| Formula | Case | Theory | Remark | Result |
|---|---|---|---|---|
| gas-phase reaction Pb(NMe2) → Pb + NMe2 | - | r2SCAN-D4//PBE0-D3(BJ) | not checked against measurements; spin-orbit coupling is treated only roughly | bond dissociation enthalpy at 298 K 132.4 kJ/mol |
| the gas-phase reaction TiH(OMe)3 → Ti(OMe)3 + H | - | ωB97M-V//PBE0-D3(BJ) | not checked against measurements | bond dissociation enthalpy at 298 K 244.3 kJ/mol; Gibbs free energy of reaction at 298 K and 1 bar 200 kJ/mol; Gibbs free energy of reaction at 500 K and 1 bar 169 kJ/mol; Gibbs free energy of reaction at 700 K and 1 bar 138 kJ/mol |
| gas-phase reaction AlCl2(OCH2CF3) → AlCl2 + OCH2CF3 | - | ωB97M(2)//PBE0-D3(BJ) | not checked against measurements | bond dissociation enthalpy at 298 K 490.3 kJ/mol |
| gas-phase reaction GeBr3 → GeBr2 + Br | - | CCSD(T)//PBE0-D3(BJ) | - | bond dissociation enthalpy at 298 K 132.0 kJ/mol |
| the gas-phase reaction WOCl4(NH2Me) → WOCl4 + MeNH2 | - | CCSD(T)//PBE0-D3(BJ) | - | bond dissociation enthalpy at 298 K 109.1 kJ/mol |
| gas-phase reaction BH2(OMe) → BH2 + OMe | - | CCSD(T)//PBE0-D3(BJ) | not checked against measurements | bond dissociation enthalpy at 298 K 586.8 kJ/mol |
| the gas-phase reaction LaBr3 → LaBr2 + Br | - | ωB97M(2)//PBE0-D3(BJ) | not checked against measurements | bond dissociation enthalpy at 298 K 453.5 kJ/mol |
| gas-phase reaction ZnMe(OH) → Zn(OH) + Me | - | PBE0-D3(BJ) | the same calculation in ωB97M-V missed its lab check | bond dissociation enthalpy at 298 K 307.0 kJ/mol; reaction entropy change at 298 K, 1 bar 138 J/(mol K) |
| gas-phase reaction ZnHEt → ZnH + Et | - | ωB97M-V//PBE0-D3(BJ) | this method missed its lab check | bond dissociation enthalpy at 298 K 281.9 kJ/mol; Gibbs free energy of reaction at 298 K and 1 bar 234 kJ/mol; Gibbs free energy of reaction at 500 K and 1 bar 201 kJ/mol; Gibbs free energy of reaction at 700 K and 1 bar 169 kJ/mol |
| gas-phase reaction Ti(CH2tBu)Cl3 → TiCl3 + CH2tBu | - | PBE0-D3(BJ) | - | bond dissociation enthalpy at 298 K 201.9 kJ/mol; reaction entropy change at 298 K, 1 bar 189 J/(mol K) |
| gas-phase reaction Ni(vtms)(CO)3 → Ni(CO)3 + SiMe3(vinyl) | vtms: vinyltrimethylsilane | CCSD(T)//PBE0-D3(BJ) | - | bond dissociation enthalpy at 298 K 99.3 kJ/mol |
| gas-phase reaction YBr3 → YBr2 + Br | - | ωB97M-V//PBE0-D3(BJ) | not checked against measurements | bond dissociation enthalpy at 298 K 446.3 kJ/mol; Gibbs free energy of reaction at 298 K and 1 bar 406 kJ/mol; Gibbs free energy of reaction at 500 K and 1 bar 376 kJ/mol; Gibbs free energy of reaction at 700 K and 1 bar 347 kJ/mol |
| gas-phase reaction GeH3(iPr) → GeH3 + iPr | - | ωB97M(2)//PBE0-D3(BJ) | - | bond dissociation enthalpy at 298 K 306.0 kJ/mol |
| gas-phase reaction HfCl → Hf + Cl | - | ωB97M(2)//PBE0-D3(BJ) | not checked against measurements; spin-orbit coupling is treated only roughly | bond dissociation enthalpy at 298 K 472.8 kJ/mol |
| the gas-phase reaction AlH3(C2H4) → AlH3 + C2H4 | - | PBE0-D3(BJ) | this method missed its lab check | bond dissociation enthalpy at 298 K 52.1 kJ/mol; reaction entropy change at 298 K, 1 bar 120 J/(mol K) |
| gas-phase reaction SiCl → Si + Cl | - | PBE0-D3(BJ) | - | bond dissociation enthalpy at 298 K 429.4 kJ/mol; reaction entropy change at 298 K, 1 bar 95 J/(mol K) |
| the gas-phase reaction ZrCp2Me2 → ZrCp2Me + Me | - | r2SCAN-D4//PBE0-D3(BJ) | not checked against measurements | bond dissociation enthalpy at 298 K 241.7 kJ/mol |
| gas-phase reaction GaMe2(NiPr2) → GaMe2 + NiPr2 | - | ωB97M(2)//PBE0-D3(BJ) | not checked against measurements | bond dissociation enthalpy at 298 K 336.2 kJ/mol |
| gas-phase reaction Te(CF3)Cl → TeCl + CF3 | - | ωB97M-V//PBE0-D3(BJ) | spin-orbit coupling is treated only roughly | bond dissociation enthalpy at 298 K 201.7 kJ/mol; Gibbs free energy of reaction at 298 K and 1 bar 155 kJ/mol; Gibbs free energy of reaction at 500 K and 1 bar 122 kJ/mol; Gibbs free energy of reaction at 700 K and 1 bar 90 kJ/mol |
| the gas-phase reaction TaF4I → TaF4 + I | - | CCSD(T)//PBE0-D3(BJ) | - | bond dissociation enthalpy at 298 K 265.1 kJ/mol |
| the gas-phase reaction Al(NMe2)(OH)2 → Al(OH)2 + NMe2 | - | ωB97M(2)//PBE0-D3(BJ) | not checked against measurements | bond dissociation enthalpy at 298 K 387.9 kJ/mol |
| the gas-phase reaction AlMeCl2 → AlCl2 + Me | - | ωB97M-V//PBE0-D3(BJ) | not checked against measurements | bond dissociation enthalpy at 298 K 359.0 kJ/mol; Gibbs free energy of reaction at 298 K and 1 bar 314 kJ/mol; Gibbs free energy of reaction at 500 K and 1 bar 282 kJ/mol; Gibbs free energy of reaction at 700 K and 1 bar 251 kJ/mol |
| gas-phase reaction Si(CH2SiMe3)F3 → SiF3 + CH2SiMe3 | - | ωB97M(2)//PBE0-D3(BJ) | - | bond dissociation enthalpy at 298 K 434.1 kJ/mol |
| gas-phase reaction SrCl2 → SrCl + Cl | - | ωB97M-V//PBE0-D3(BJ) | not checked against measurements | bond dissociation enthalpy at 298 K 482.9 kJ/mol; Gibbs free energy of reaction at 298 K and 1 bar 450 kJ/mol; Gibbs free energy of reaction at 500 K and 1 bar 426 kJ/mol; Gibbs free energy of reaction at 700 K and 1 bar 403 kJ/mol |